At the DFT (r2SCAN) level, Pd2NiF8 (space group C2/m) (remark: not the ground state) shows a closest atom–atom distance of 1.918 Å.

According to DFT (r2SCAN), TiTa₂Se₄ (space group C2/m) has a closest atom–atom distance of 2.573 Å.

At the DFT (r2SCAN) level, Ta₅Mo₃ (space group C2/m) shows a closest atom–atom distance of 2.735 Å.

At the DFT (r2SCAN) level, Sr₂AgAl (space group P2₁/m) shows a closest atom–atom distance of 2.639 Å.

According to DFT (r2SCAN), Au₈Ga₃Sn₂ (space group C2/m) has a closest atom–atom distance of 2.549 Å.

According to hybrid DFT (HSE06), Cu₂ZrSSeTe (space group C2/m) has a closest atom–atom distance of 2.368 Å.

According to DFT (r2SCAN), K2SCl6 (space group C2/m) has a closest atom–atom distance of 2.322 Å.

According to DFT (r2SCAN), AgCu₄ (space group C2/m) has a closest atom–atom distance of 2.518 Å.

At the hybrid DFT (HSE06) level, NaHgSe (space group C2/m) shows a closest atom–atom distance of 2.492 Å.

According to DFT (r2SCAN), Ti₃V₂N₄ (space group C2/m) has a closest atom–atom distance of 1.967 Å.

At the DFT-PBEsol level, Mn2TiS4 (space group C2/m) shows a closest atom–atom distance of 2.270 Å.

At the DFT-PBEsol level, Ba₂GeO₂Te₂ (space group P2₁/m) shows a closest atom–atom distance of 1.804 Å.